Computed values

Crystal	Symmetry	Theory	Calculated band-gap energy [eV]
Ba3Cd3SbAs2H3	R3	WC	0.85